cubic diamond (carbon), substitutional B dopant next to a substitutional O dopant, q = -2, S = 1/2, approximately C1 symmetry by PBEsol on HSE06 geometries => sum of B atomic spin populations 0.00 electrons, sum of C atomic spin populations 0.89 electrons, sum of O atomic spin populations 0.11 electrons
hafnon (hafnium(IV) silicate), B substituting for Si next to P substituting for Si, q = +1, S = 1/2, approximate Cs symmetry by PBEsol on HSE06 geometries => sum of B atomic spin populations -0.01 electrons, sum of Hf atomic spin populations -0.02 electrons, sum of O atomic spin populations 1.04 electrons, sum of P atomic spin populations 0.00 electrons, sum of Si atomic spin populations 0.00 electrons